- MgCdSe₂ in P-4m2, -1.2% biaxial strain in the (001) plane: TM volume per atom 27 Å³ per atom
- Cs₄AuAgAs₂ in C2/m: HSE06 (remark: doubtful: it includes the strain energy of another functional's geometry) heat of formation -0.5 eV per atom